First-principles data

PBE+U run on HfTi3O8 in P2/m, No. 10, biaxial ε_∥ = -1.5%, (100) plane finished: calculated band gap = 2.38 eV
PET-OMAD-S (machine-learned potential) run on La2Mn2I in P-6m2, No. 187 finished: volume = 24.2 Å³ per atom
PET-OMat-S (machine-learned potential) run on Si7Ge4Sn3 in Cm, No. 8 finished: lowest optical phonon at the zone centre (negative if imaginary) = 45.35 cm⁻¹
SevenNet-0 (machine-learned potential) run on In2NP in P3m1, No. 156 finished: volume = 20.9 Å³ per atom